{"compound": "H_i in the interface region of Al2O3 on In-terminated InP(001)", "system": "4.4 Å into the amorphous Al2O3 from interface 1, the upper cation-terminated (001) face of InP against Al2O3, bonded to 1 O at charge +1, bonded to 2 Al at charge -1", "method": "TASK", "remark": "one site in one model; shallow levels aren't counted; its depth differs with its charge", "lowest-energy charge state over the entire InP bandgap [e]": 1}
{"compound": "O vacancy with added Cl near the interface of nitrided SiO2 on the polar faces of 4H-SiC", "system": "nitrided a-SiO2 on 4H-SiC(0001), Si face, interface 1, 0.9 Å into the SiO2", "method": "DFT-HSE06", "remark": "one site in one model", "net magnetic moment (spin only) in charge state 0 [Bohr magnetons]": 1, "shortest interatomic distance from the Cl atom to a bonded neighbour, Si, charge state 0 [Å]": 2.059, "q_IAO(Cl), charge state 0 [e]": -0.27, "Hirshfeld spin moment of the Si atom carrying the most spin, charge state 0 [Bohr magnetons]": 0.60}
{"compound": "(-111) surface of monoclinic HfO2, hydroxylated with 2.3 terminal and 2.3 bridging OH groups per nm², after exchange of OH for Br at 3.1 per nm²", "system": "recoil ejection of Br from the surface, 1.31 nm² slab at 0 K, Br launched along the outward normal from 0.29 Å below the top atom, 2 bonds to substrate Hf", "method": "r²SCAN molecular dynamics", "remark": "not checked against measurements; it probably comes clear as an ion, and the cost of making it neutral is counted", "estimated asymptotic outward kinetic energy of Br for an initial recoil energy of 6.028 eV [eV]": 0.01}
{"compound": "amorphous InGaO_x (In/Ga = 1/1)", "system": "O vacancy (charge 0)", "method": "DFT-r2SCAN", "remark": "not checked against measurements; a learned potential made the glass; with the core hole its sign may differ; some sites may ionize in a larger cell; some sites aren't minima in HSE06; some sites include a lasting rearrangement of the glass", "initial-state O 1s binding energy shift (averaged over O atoms within 4 Å of the defect, relative to the same atoms in the defect-free structure, mean of 32 sites) [eV]": 0.01, "initial-state ΔE_B(O 1s) (mean for the defect's O neighbors within 4 Å, referenced to the same atoms in the defect-free cell, lowest of 32 sites) [eV]": -0.12, "O 1s core-level shift ΔE_B in the initial-state approximation, averaged over all O within 4 Å of the defect and referenced to those atoms without the defect (highest value among 32 sites) [eV]": 0.16, "1σ of ΔE_B(O 1s, initial state) over 32 sites, each averaged over O within 4 Å of the defect, referenced to those atoms without the defect [eV]": 0.07}